| compound | space group | functional | mean atomic volume [Å3/atom] |
|---|---|---|---|
| LuSbN₂F₂ | P-4m2 | PET-MAD-S 1.6 (machine-learned potential) | 12.7 |